DFT results

1. Si0.5Ge0.5(100)-(2×1), with one F on each dimer atom, etch step F2(g) → F (on a further Ge and a further Ge) + F (on the site's own Ge), with the surface's Ge-Ge parted (the first reaction of F2 near the Ge-Si back bond of (*Ge)(*Si)GeF2; once the site has reacted with 1 F2), at a site with one Ge that starts bonded to F at 1.72, F at 1.78, Si at 2.40 and Ge at 2.43 Å, 1.22 nm² cell: HSE06-D3(BJ)//r2SCAN+rVV10 (remark: its k-points omit Γ, so the gap may be too wide; one random arrangement of the alloy) computed gap of the thin slab with its surface states (before the step) 1.91 eV, highest occupied level of the slab (before the step, relative to vacuum) -7.36 eV, lowest unoccupied level of the slab (before the step, relative to vacuum) -5.45 eV, computed gap of the thin slab with its surface states (with the products adsorbed) 1.56 eV
2. α-cristobalite SiO2(101) with 4.9 single silanols per nm², reaction Mg-O-H* + Ti(OMe)4 → Mg-O-Ti(OMe)3* + MeOH (next cycle's ligand exchange; following O-H* + MgCp2 → O-Mg(C5H5)* + CpH and then O-Mg(C5H5)* + H2O → O-Mg(OH)* + CpH; the grafted Mg is bonded to two O and one OH of the surface), 1.63 nm² cell: HSE06-D3(BJ)//r2SCAN+rVV10 (remark: the starting surface has a lower form) computed gap of the thin slab with its surface states (before the step) 6.67 eV, highest occupied level of the slab (before the step, relative to vacuum) -8.13 eV, lowest unoccupied level of the slab (before the step, relative to vacuum) -1.46 eV, computed gap of the thin slab with its surface states (at the transition state) 5.20 eV, computed gap of the thin slab with its surface states (after the step, with any gaseous product gone) 5.90 eV, highest occupied level of the slab (after the step, with any gaseous product gone, relative to vacuum) -7.48 eV
3. (0001) surface of β-Si3N4 terminated by Cl (6.0 nm⁻²) and NH (6.0 nm⁻²), etch step (*N)2SiCl2 + HF(g) → (*N)SiCl2F + *NH (HF breaking the Si-N back bond; once the site has reacted with 1 HCl; the site also has a dative bond to *NH2), 1.50 nm² cell: HSE06-D3(BJ)//r2SCAN+rVV10 (remark: one edge is a state of the slab's back) computed gap of the thin slab with its surface states (before the step) 4.86 eV, highest occupied level of the slab (before the step, relative to vacuum) -7.23 eV, lowest unoccupied level of the slab (before the step, relative to vacuum) -2.37 eV, computed gap of the thin slab with its surface states (at the transition state) 4.92 eV